crystal & symmetry & case & functional & result \\
\hline
rhombohedral Zr₂CO & R3m, no. 160 & at the lattice parameters of Ti₂CO & r2SCAN meta-GGA & mean distance to the nearest neighbour 2.128 Å; mean distance from the Zr site to its 6 nearest neighbours 2.161 Å \\
Au2CdGeSe2Te2 & Fmm2 & on the lattice of Ag2CdGeSe2Te2 & r2SCAN meta-GGA & mean distance to the nearest neighbour 2.577 Å; mean distance from the Au site to its 4 nearest neighbours 2.679 Å \\
monoclinic Y₄SbP₂Se & P2/m, no. 10 & at the lattice parameters of Y₄AsP₂Se & r2SCAN meta-GGA & mean distance to the nearest neighbour 2.821 Å; mean distance from the Sb site to its 6 nearest neighbours 2.961 Å \\
tetragonal PdPtNi₂ & P4/mmm, no. 123 & at the lattice parameters of FePtNi₂ & r2SCAN meta-GGA & mean distance to the nearest neighbour 2.588 Å; mean distance from the Pd site to its 12 nearest neighbours 2.588 Å \\
L12 Ni₃Ge & Pm3̄m, no. 221 & -4.5% (111) biaxial strain, out-of-plane dimension fixed & r2SCAN meta-GGA & mean distance to the nearest neighbour 2.386 Å; shortest distance from Ni to its first shell of neighbours 2.386 Å; longest distance from Ni to its first shell of neighbours 2.461 Å \\
trigonal Mo₂SSe₂Te & P3m1, no. 156 & at the lattice parameters of Hf₂SSe₂Te & r2SCAN+rVV10 & mean distance to the nearest neighbour 2.591 Å; mean distance from the Mo site to its first shell of neighbours 2.551 Å \\
tetragonal PbSiN₂ & I4̄2d, no. 122 & at the lattice parameters of CaSiN₂ & HSE06 hybrid DFT & mean distance to the nearest neighbour 1.904 Å; mean distance from the Pb site to its 4 nearest neighbours 2.525 Å \\
tetragonal CaNiAgSi₂ & I4̄m2, no. 119 & at the lattice parameters of CaNiCuSi₂ & r2SCAN meta-GGA & mean distance to the nearest neighbour 2.473 Å; mean distance from the Ag site to its 4 nearest neighbours 2.380 Å \\